First-principles data

clean rhodium (111) surface, ordered monolayer of the amine C8H19N (R-NH2 → RNH2*, R = octyl), coverage 4.6 molecules nm⁻², 2 per surface cell
functional: rev-vdW-DF2
remark: this kind of calculation missed its lab check; such changes were mostly too negative
overlayer-induced change in work function ΔW: -3.13 eV

bare α-Al2O3(1-102), ordered monolayer of the thiol C8H18S (R-SH → RS* + H*, R = octyl, H* on a surface anion), 4.11 molecules per nm², 1 per cell
functional: optB88-vdW on rev-vdW-DF2 geometries
remark: this kind of calculation missed its lab check; such changes were mostly too negative
work function change upon coating (vacuum level shift, no band bending): 0.24 eV